Within PET-MAD-S 1.6 (machine-learned potential), Y2ScBN4 (P2/m) (remark: without LO-TO splitting) is found to have a highest optical phonon frequency at Γ of 692 cm^-1. AuIrLa$_2$Si$_2$ (Imm2) (-1.5% uniaxial strain along [100]) was studied in PBEsol, where its longest center-to-vertex distance in the Au coordination polyhedron equals 2.508 Å and its mean transverse normal strain equals 0.492 %. Within PET-OMat-S (machine-learned potential), C$_2$N$_3$Nb$_5$ (C2/m) is found to have an incompressibility of 282 GPa. Within PET-MAD-S 1.6 (machine-learned potential), GaInSe$_2$Te (R3m) (remark: doubtful: it includes the strain energy of another functional's geometry) is found to have a formation energy from the elements of -0.46 eV atom⁻¹. Within GW (G0W0@PBE), calcium hydride fluoride (F$\bar{4}$3m) is found to have a calculated E$_g$ (direct) of 8.585 eV. Within PET-OMat-S (machine-learned potential), CoAgAl6 (P-6m2) is found to have a formation energy from the elements of -0.06 eV atom⁻¹. Within PBE, HfNiSi$_4$Ti$_2$ (Pm) is found to have a density of states within about 0.2 eV of the Fermi energy of 0.544 states/eV per atom. fluorite-type PtGa2 (Fm-3m) was studied in optB86b-vdW, where its formation energy from the elements equals -0.55 eV atom⁻¹. Within GW (G0W0@LDA), aluminum nitride (+2% uniaxial strain along [0001], other dimensions held) is found to have a calculated E$_g$ (direct) of 5.577 eV. In experiments on unstrained AlN (wurtzite, P63mc), the band gap is 6.2 eV (300 K, direct). Within PBE, C$_6$CdCs$_2$FeN$_6$ (Fm$\bar{3}$m) (+1.2% biaxial strain in the (001) plane) is found to have a calculated band gap of 3.94 eV. InS (P63/mmc) was studied in PBE+D3(BJ), where its incompressibility equals 30 GPa. BInN$_2$ (R3) (at 2.5 GPa) was studied in PBE+D3(BJ), where its density of states within about 0.4 eV of the Fermi energy equals 0.062 states/eV per atom. C$_4$GeSn$_5$ (R3m) was studied in LDA, where its V/N equals 17.6 A^3/atom. CGe$_5$Si$_4$Sn$_2$ (P1) (+4.5% shear strain between [001] and [010]) was studied in PET-OMAD-S (machine-learned potential), where its total energy per atom referenced to zero strain equals 5.763 meV per atom and its shear stress equals 1.905 GPa. Within MACE-MPA-0+D3(BJ) (machine-learned potential), CdHgI$_4$ (P$\bar{4}$m2) (-2.25% biaxial strain in the (001) plane) is found to have a total energy per atom referenced to zero strain of 2.386 meV per atom and a half-trace of the in-plane stress tensor (compression negative) of -0.445 GPa. Within PBEsol, GeSi$_6$ (R3m) is found to have a calculated band gap of 0.40 eV. Mg2TiB6 (Cmmm) was studied in PBE, where its formation energy from the elements equals -0.40 eV atom⁻¹. Within PBE, a two-dimensional crystal of antimony telluride (+1% biaxial strain in its plane) (remark: without LO-TO splitting) is found to have a highest optical phonon frequency at Γ of 165 cm^-1. Bi2RuFeO6 (R3) (+1% biaxial strain in the (0001) plane) was studied in PBE, where its net spin moment equals 0.38 μ_B/atom. Within HSE06@PBE, a two-dimensional crystal of bismuth sulfide is found to have an ionization potential (IP) of 6.86 eV. CdO$_2$Zn (P3m1) (+4.5% biaxial strain in the (0001) plane) was studied in PET-MAD-S 1.6 (machine-learned potential) (remark: without LO-TO splitting), where its highest optical phonon frequency at Γ equals 502 cm^-1. Within RPBE, GeSiO4 (F-43m) (on the lattice of HfSiO4) (remark: without LO-TO splitting) is found to have a highest optical phonon frequency at Γ of 816 cm^-1. Cl$_6$Cs$_2$InLi (R$\bar{3}$m) was studied in HSE06, where its calculated band gap equals 4.91 eV. Within PBEsol, Hf2CrN3 (C2/m) (Immm order) is found to have a V/N of 10.5 A^3/atom. Within LDA, Ag$_2$AlLi (P4/mmm) (P4/mmm order with 33% unlike pairs) (remark: doubtful) is found to have a density of states within about 0.4 eV of the Fermi energy of 0.286 states/eV per atom. GeMg$_4$N$_8$Si$_2$Sn (P1) was studied in PBE, where its calculated E$_g$ (direct) equals 3.031 eV. C$_2$HfTa (P2/m) (+1.2% uniaxial strain along [100]) was studied in PBE, where its lattice parameter along the a axis equals 5.655 Å, its length of lattice vector b equals 3.217 Å, its lattice constant c equals 7.866 Å, its crystal density equals 13.35 g/cm^3, its avg. NN distance r$_{NN}$ equals 2.269 Å and its shortest Hf–neighbor distance in the first coordination shell equals 2.293 Å. Experimentally, unstrained Ta0.5Hf0.5C (alloy, rock salt, Fm-3m) has a density of 13.6 g/cm³ (X-ray diffraction). rubidium chloride (Pm$\bar{3}$m) (+3% biaxial strain in the (111) plane) was studied in HSE06, where its calculated band gap equals 5.93 eV. Measurements on unstrained RbCl (NaCl type, Fm-3m) find a band gap of 8.2 eV. Se$_4$VZr (Pc) (+0.8% biaxial strain in the (001) plane) was studied in PW91, where its density of states within about 0.4 eV of the Fermi energy equals 0.367 states/eV per atom, its degree of spin polarisation around E$_F$ equals 72.35 % and its largest local magnetic moment (spin contribution) equals 1.259 μ_B. Within LDA (VWN), SSeSn (P3m1) (P3m1 order with 40% unlike pairs) (remark: doubtful: it includes the strain energy of another functional's geometry) is found to have a relative energy vs. the P3m1 ordering with 20% heteroatomic pairs of 1.468 meV per atom. 21R-SiC (R3m) (+3% uniaxial strain along [1-100]) was studied in MEAM (force field), where its total energy per atom referenced to zero strain equals 10.16 meV per atom and its σ (uniaxial, tension positive) equals 10.54 GPa. Al$_4$CdCuO$_8$ (F$\bar{4}$3m) (+2% biaxial strain in the (001) plane, other dimensions held) was studied in PBE, where its net spin moment equals 0.07 μ_B/atom.